Compound  Space group  Functional  Result
monoclinic sodium tetraiodoindate (NaInI4)  P21/c  r2SCAN+rVV10  magnitude of e²qQ/h at the In site 80.2 MHz; highest nuclear quadrupole resonance frequency of indium 12.5 MHz
Zr4CoZn3  P4/mmm  r²SCAN  V/N 17.9 Å³/atom
monoclinic Pu2CeRb3O9  Cm  r²SCAN  magnetization 0.23 T
Ag8Au4Ge  Pm  r²SCAN  density of states at the Fermi level with spin-orbit coupling 0.27 per eV per atom